formula  space group  method  result
Na5O2  #166  r²SCAN+rVV10  width of the clear window above the lowest plasmon 0.14 eV; width of the hyperbolic range of photon energy 1.07 eV; chroma C* 6; lightness L* 49; redness a* -3; yellowness b* -5
CsLuS2  P-3m1  r²SCAN  static permittivity 12
Br5Mg4Sb  #12  an independent-particle absorption spectrum (r²SCAN+rVV10, shifted to HSE06's gap)  birefringence at 589 nm 0.230; refractive index at 589 nm 2.31; computed height of the onset of absorption above the band gap 0.39 eV
CsTlO  C2/m  r²SCAN+rVV10  energy of formation -1.1 eV/atom